r2SCAN+rVV10 run on 180° wall between polar domains on the (10-10) plane of wurtzite Al0.926Zn0.037Ti0.037N, IDB* zigzag wall, one random alloy configuration, 216-site supercell (remark: not checked against measurements) finished: domain wall formation energy per unit area = 237 mJ/m², average domain wall migration barrier per unit area for a one-step advance of a flat wall = 490 mJ/m²
HSE06 on r2SCAN+rVV10 geometries run on 180° wall between polar domains on the (10-10) plane of wurtzite Zn0.833Be0.167O, IDB* zigzag wall, one random alloy configuration, 216-site supercell (remark: not checked against measurements) finished: domain wall formation energy per unit area = 142 mJ/m², average domain wall migration barrier per unit area for a one-step advance of a flat wall = 271 mJ/m²
r2SCAN+rVV10 run on 180° wall between polar domains on the (31-40) plane of wurtzite SiC, IDB* wall with one kink per 3.5 unit cells, moving by kink propagation, -2% biaxial strain in the basal plane (remark: not checked against measurements) finished: domain wall formation energy per unit area = 583.3 mJ/m², barrier to domain-wall propagation by one step, whole wall moving together = 312.3 mJ/m², zero-barrier field for rigid domain-wall motion at 0 K = 43 MV/cm, domain-to-domain polarization change, ΔP = 400.5 μC/cm2
r2SCAN on r2SCAN+rVV10 geometries run on 180° wall between polar domains on the (11-20) plane of wurtzite Al0.917La0.083N, (11-20) armchair IDB, one 240-site random-alloy cell (remark: not checked against measurements) finished: domain wall formation energy per unit area = 219 mJ/m², average domain wall migration barrier per unit area for a one-step advance of a flat wall = 275 mJ/m²
LDA on r2SCAN+rVV10 geometries run on 180° ferroelectric domain wall parallel to (100) in the polar orthorhombic (Pca2_1) phase of Hf0.5Zr0.5O2, with the tetragonal pattern kept and the polar layers in register, cations ordered in planes that alternate along b (remark: not checked against measurements) finished: domain wall formation energy per unit area = 238.5 mJ/m², coherent domain-wall motion barrier per step, with O kept in its cation tetrahedron = 99.0 mJ/m²
GGA-PBEsol run on 180° ferroelectric domain wall parallel to (010) in the polar orthorhombic (Pca2_1) phase of HfO2, with the tetragonal pattern kept and the polar layers in register (remark: not checked against measurements) finished: domain wall formation energy per unit area = 394.3 mJ/m², coherent domain-wall motion barrier per step, with O kept in its cation tetrahedron = 71.2 mJ/m², polarization discontinuity across the wall, O retained in its cation tetrahedron = 108.7 μC/cm2
r2SCAN+rVV10 run on 180° wall between polar domains on the (11-20) plane of wurtzite GaN, {11-20} inversion domain boundary, biaxially strained by +1% in the plane normal to [0001] (remark: not checked against measurements) finished: domain wall formation energy per unit area = 374.3 mJ/m², barrier to domain-wall propagation by one step, whole wall moving together = 294.5 mJ/m², zero-barrier field for rigid domain-wall motion at 0 K = 25 MV/cm, domain-to-domain polarization change, ΔP = 260.7 μC/cm2
r2SCAN on r2SCAN+rVV10 geometries run on the 180° domain wall on (11-20) in wurtzite Al0.667Sc0.167Y0.167N, the armchair inversion boundary, one random arrangement of 240 sites (remark: not checked against measurements) finished: domain wall formation energy per unit area = 187 mJ/m², average domain wall migration barrier per unit area for a one-step advance of a flat wall = 139 mJ/m²
HSE06 on r2SCAN+rVV10 geometries run on 180° wall between polar domains on the (31-40) plane of wurtzite ZnO, IDB* wall with one kink per 3.5 unit cells, moving by kink propagation, -1% biaxial strain in the basal plane (remark: not checked against measurements) finished: domain wall formation energy per unit area = 169 mJ/m², barrier to domain-wall propagation by one step, whole wall moving together = 72.4 mJ/m²
LDA on r2SCAN+rVV10 geometries run on 180° wall between polar domains on the (10-10) plane of wurtzite Al0.667Sc0.167Ga0.167N, IDB* zigzag wall, one random alloy configuration, 216-site supercell (remark: not checked against measurements) finished: domain wall formation energy per unit area = 214 mJ/m², average domain wall migration barrier per unit area for a one-step advance of a flat wall = 433 mJ/m²
HSE06 on r2SCAN+rVV10 geometries run on 180° wall between polar domains on the (11-20) plane of wurtzite Ga0.625Sc0.375N, (11-20) armchair IDB, one 240-site random-alloy cell (remark: not checked against measurements) finished: domain wall formation energy per unit area = 223 mJ/m², average domain wall migration barrier per unit area for a one-step advance of a flat wall = 155 mJ/m²
RPA@r2SCAN on r2SCAN+rVV10 geometries run on 180° wall between polar domains on the (10-10) plane of wurtzite InN, IDB* in the zigzag configuration (remark: not checked against measurements; in a short cell, with convergence untested) finished: domain wall formation energy per unit area = 218 mJ/m², barrier to domain-wall propagation by one step, whole wall moving together = 380.0 mJ/m²